First-principles data

crystal & symmetry & case & method & enthalpy of formation [eV per atom] \\
\hline
La$_2$AcTl & P4/mmm & - & r²SCAN+rVV10 & -0.3 \\
NbSCl3 & P2/c & - & r²SCAN+D4 & -1.4 \\
TlBa$_2$AgTe$_4$ & I$\bar{4}$2m & - & r2SCAN meta-GGA & -1.1 \\
LiRuIr$_2$Zn$_2$ & Amm2 & no spin & r2SCAN meta-GGA & -0.1 \\
PbZrS$_3$ & Pnma & - & r²SCAN+rVV10 & -1.3 \\
Li$_2$ZnMo$_2$N$_4$ & R3m & - & r2SCAN meta-GGA & -0.6 \\
Zr$_4$ON$_3$ & Pm$\bar{3}$m & - & r2SCAN meta-GGA & -2.1 \\
LaRh$_2$Si$_2$ & I4/mmm & - & DFT (PBEsol) & -1.1 \\